formula & symmetry & system & method & remark & result \\
\hline
wurtzite Al$_{0.67}$Sc$_{0.33}$N(0001) film sandwiched between Ta-terminated TaN(111) electrodes under short-circuit conditions & - & 8 cation planes thick, ordered alloy with zigzag chains of the rarer cation, rock-salt TaN strained to fit the film, abrupt single-domain model, polarized from bottom to top, with one N moved from the film's outermost layer into the electrode at the top interface, one per 55 Å², neutral cell, planes counted from the interface that the polarization points away from & r2SCAN+rVV10 & not checked against measurements; the electrode is strained by up to 5.4%; an electrode reconstructed; the defect may be spread over several sites & out-of-plane polar off-centering of cations relative to anions in cation plane 1 0.47 Å; out-of-plane polar off-centering of cations relative to anions in cation plane 2 0.49 Å; out-of-plane polar off-centering of cations relative to anions in cation plane 3 0.49 Å; out-of-plane polar off-centering of cations relative to anions in cation plane 4 0.49 Å; out-of-plane polar off-centering of cations relative to anions in cation plane 5 0.49 Å; out-of-plane polar off-centering of cations relative to anions in cation plane 6 0.49 Å \\
HfZrO4 & Pc & La on Hf's site next to Ti on Hf's site, polar orthorhombic phase, Hf and Zr in alternate (001) planes, charge 0, spin 1/2, about C1 symmetry, nucleus: Zr with 7 O at 2.03 to 2.24 Å, 3.21 Å from the atom with the most spin & r2SCAN on HSE06 geometries & hardly checked against measurements for such a metal; a lower, rearranged state exists; the isotropic part is numerically unsure by about 3 MHz; the isotropic part lacks core polarization; in a test radical the isotropic part was over 25% off the all-electron value & ⁹¹Zr isotropic hyperfine coupling constant 3.17 MHz \\